DFT results

HSE06 on r²SCAN geometries run on amorphous mixed oxide of indium, gallium and zinc in the atomic proportions 2:1:3, 36 Zn atoms, sample 3, generated by quenching, no defect introduced (remark: such values missed their lab check; a learned potential made the glass) finished: ⁶⁷Zn C_Q magnitude averaged over all sites = 23.3 MHz, mean abs(C_Q) of ⁶⁷Zn (31 sites, Zn–O CN = 4) = 22.0 MHz
r²SCAN ΔSCF run on amorphous mixed oxide of indium, gallium and zinc in the atomic proportions 3:1:2, In atom (neighbours O at 2.11, 2.13, 2.16, 2.22, 2.33 and 2.39 Å; nearest metal Ga at 2.90 Å; 3.64 Å from the defect) at an O vacancy (charge +2; the missing O was bonded to 1 In, 2 Ga and 1 Zn; nearest metals Zn at 2.2 Å, Ga at 2.3 Å, Ga at 2.4 Å, In at 2.5 Å and Zn at 3.4 Å) (remark: not checked against measurements; a learned potential made the glass; without the cell's charged background, about 0.2 eV higher per unit of positive charge) finished: In 3d XPS binding energy shift vs. the mean over In atoms in the defect-free film = 0.15 eV
DFT-HSE06 run on zincite (zinc(II) oxide), Ag_Zn-Al_Zn associate, charge +1, spin 1/2, about C1 symmetry, nucleus: Zn with 4 O at 1.96 to 1.98 Å, 3.15 Å from the atom with the most spin (remark: the isotropic part lacks core polarization) finished: ⁶⁷Zn principal hyperfine coupling constant (smallest in magnitude) = -4.85 MHz, intermediate-magnitude principal value of the ⁶⁷Zn hyperfine tensor = -5.70 MHz, largest-magnitude principal value of the ⁶⁷Zn hyperfine tensor = -8.78 MHz
r²SCAN+rVV10 on rev-vdW-DF2 geometries run on bare W(110) substrate, ordered monolayer of the thiol C6HF5S (R-SH → RS* + ½ H2, R = pentafluorophenyl) (remark: this kind of calculation missed its lab check; at one density or more, a packing with broken molecules is lower, so the layer may not last) finished: grafting density σ with minimum energy per molecule (σ = 2.83, 3.54 or 4.04) = 2.83 molecules/nm²
HSE06 ΔSCF on r²SCAN+rVV10 geometries run on β-Si₃N₄ (0001) facet functionalized with NH₂ at 6.0/nm² and NH at 6.0/nm², O atom (in a molecule with no bond to the surface; bonded to C and Si; one of 4 alike) of intact adsorbed Si(OEt)4, adsorbed at an areal density of 0.67/nm² (remark: its lab check passed, but had no case like this) finished: O 1s core-level binding energy (CLBE, from the surface's pre-adsorption vacuum level, aligned to one measured peak) = 537.02 eV
ωB97M-V/SMD//B3LYP-D4 run on aqueous H₂O₂/F⁻ oxidation of the Si-Ge bond in a SiH(OH)₂-GeH₃ cluster representing SiGe, nonconcerted oxidation, 3 additional explicit H₂O, 1 M preformed etchant complex (remark: this method missed its lab check; the change with temperature is unreliable; ωB97M-V's barriers for Ge and SiGe are far above those from measured etch rates) finished: largest free energy barrier at 80 °C measured from the reactants or any preceding minimum = 52.6 kJ/mol, log10 of the reaction rate per bond in 1/s from the Eyring equation at 80 °C with the preassociated etchant complex at 1 M = 5.1
LAK on r²SCAN geometries run on amorphous gallium-zinc oxide (1:5 Ga:Zn), O atom (bonded to 4 Zn; 3.01 Å from the defect) at interstitial H (charge -1; as H on metal; nearest metals Zn at 1.6 Å, Zn at 1.7 Å, Zn at 2.5 Å, Zn at 3.0 Å and Ga at 3.0 Å) (remark: such values missed their lab check; a learned potential made the glass; usually not the lowest form at this charge; includes a lasting rearrangement of the glass) finished: ¹⁷O C_Q = 2.26 MHz
r²SCAN ΔSCF on r²SCAN+rVV10 geometries run on p(2×2)-O/Ir(111) (0.25 ML, fcc hollow), Cl atom (in Cl2Ga; bonded to Ga, and to Ir of the surface) of reacted GaCl3 (split into Cl2Ga (on Ir) and Cl (on Ir)), adsorbed at an areal density of 0.98/nm² (remark: its lab check passed, but had no case like this; other products may be lower) finished: Cl 2p3/2 BE (vs. E_F, one-point calibration to experiment) = 198.04 eV
DFT-r2SCAN run on a-InGaZnO₄ (low density, 5.24 g/cc), O atom (neighbours Ga at 1.86 Å (which has 3 O), Zn at 1.99 Å (4 O), In at 2.09 Å (5 O); 2.78 Å from the defect) at an O vacancy (charge 0; the missing O was bonded to 2 Ga and 1 Zn; nearest metals Ga at 1.3 Å, Ga at 1.5 Å, Zn at 3.1 Å, Ga at 3.9 Å and In at 3.9 Å) (remark: not checked against measurements; a learned potential made the glass; with the core hole its sign may differ) finished: initial-state O 1s binding energy relative to the average for oxygen in the defect-free film = -0.41 eV, O 1s binding energy shift without final-state effects, relative to the same atom in the absence of the defect = -0.21 eV
DFT-HSE06 run on quartz (silicon dioxide) (P3₂21), Al_Si-As_Si associate, most stable configuration of each charge state (remark: its two charges lie on unlike sites or axes; not checked against measurements) finished: (0/+) charge transition level above the VBM = 0.43 eV, pressure coefficient of the (+1/0) transition level relative to the valence band maximum = 8 meV/GPa, pressure coefficient of E_C − ε(+1/0) = 97 meV/GPa
B3LYP-D4/C-PCM run on third intermediate in the aqueous cleavage of the B-O bond of B(OH)2-OSi(OH)3 (a cluster model of borosilicate glass) by water, 6 further explicit waters, in pure water, associative path; at this point: adduct finished: B-O bond distance (bond to the leaving group) = 1.675 angstrom
DFT-r2SCAN run on amorphous Ga2O3, O atom (bonded to 3 Ga; 3.65 Å from the defect) at an O vacancy holding two H (charge 0; as two H on metals; the missing O was bonded to 3 Ga; nearest metals Ga at 1.6 Å, Ga at 2.0 Å, Ga at 2.1 Å, Ga at 3.0 Å and Ga at 3.6 Å) (remark: not checked against measurements; a learned potential made the glass; with the core hole its sign may differ) finished: initial-state O 1s binding energy relative to the average for oxygen in the defect-free film = 0.33 eV, O 1s binding energy shift without final-state effects, relative to the same atom in the absence of the defect = 0.20 eV
DD-PBE0 on HSE06 geometries run on rutile TiO2 (P42/mnm), Tc on Ti's site, charge -1, spin 1, about D2h symmetry, nucleus: Tc with 6 O at 2.00 to 2.05 Å, part of the defect and with the most spin (remark: not checked against measurements) finished: ⁹⁹Tc quadrupole coupling χ = eQV_zz/h = -21.5 MHz
r²SCAN molecular dynamics run on fluorinated monoclinic HfO₂(1̄11) at a coverage of 18.3 F nm⁻², one impact of a neutral 50 eV Ar atom, at normal incidence onto a 0 K slab, aimed 0.1 Å from the highest Hf, flight line 0.54 Å from F (height 1.8 Å above the top) and 0.10 Å from Hf (at the top) (remark: not checked against measurements; the total energy wasn't well conserved; one trajectory, not a mean) finished: kinetic energy retained by the reflected argon = 8.30 eV, reflected Ar energy as a percentage of its incident energy = 16.6 %, kinetic energy of the F ejected from the front = 5.95 eV
HSE06 on r²SCAN+rVV10 geometries run on Eu-substituted Pbca Hf₀.₅Zr₀.₅O₂ (antipolar orthorhombic), Eu/(all cations) = 6.25%, compensating O vacancy site fraction = 1.56%, unstressed, disorder represented by a single Hf₁₅Zr₁₅Eu₂O₆₃ quasirandom cell (remark: not checked against measurements) finished: relative energy (polar Pca2_1 phase = 0) = -5.7 meV per formula unit
rev-vdW-DF2 run on uncoated AlN(101̄0) substrate, ordered monolayer of the carboxylic acid C12H22O2 (R-COOH → RCOO* + H*, R = undec-10-enyl, H* on a surface anion), coverage 3.24 molecules nm⁻², 1 per surface cell (remark: this kind of calculation missed its lab check; such changes were mostly too negative) finished: work function change upon coating (vacuum level shift, no band bending) = -1.27 eV